First-principles data

formula & case & method & remark & log10[uptake rate on W(110) / uptake rate on Si3N4] at 150 °C \\
\hline
bare W(110) versus amorphous Si3N4 with surface densities of 4.3 nm⁻² NH2 and 4.3 nm⁻² NH & initial uptake of HfCl4 after the inhibitor benzotriazole (100 Pa; a full layer wherever it stays), partial pressure of the precursor: 10 Pa & transition-state theory on rev-vdW-DF2//r2SCAN+rVV10 (no better than guessing on published processes) & this method missed its lab check on sticking probabilities; first steps on ideal surfaces, not a film's selectivity; one patch of a glass that a learned potential made; the slab has a lower form; this approach missed its lab check on selectivity; uptake on Si3N4 is rough; uptake on W(110) may be too high & 23.4 \\